Calculations on the reaction CH3NH* → CH3N* + H* on Al-terminated Ni2Al3(10-11) with r2SCAN+rVV10//rev-vdW-DF2 (remark: not checked against measurements) yield an energy of reaction with all species adsorbed separately of -0.03 eV. Calculations on the loss of one Cl atom from adsorbed SiHCl to the Rh(100) surface, leaving SiH* and Cl* with rev-vdW-DF2 (remark: not checked against measurements) yield an energy of reaction with all species adsorbed separately of -1.25 eV. With RPBE//rev-vdW-DF2, we obtain for the reaction of adsorbed Ir(hfac) with adsorbed O to give adsorbed Ir(CF₃C(O)CC(CF₃)O) and adsorbed OH on Ir(100) (hfac: hexafluoroacetylacetonate) (remark: this method puts whole depositions too far uphill) an energy of reaction with all species adsorbed separately of -0.50 eV.